{"compound": "LaYCo2C2", "space_group": "#115", "system": "element: C, hole: whole", "method": "r2SCAN, with a whole hole", "σ_abs at the first C K-edge XAS peak (FCH) [Mb]": 1.646}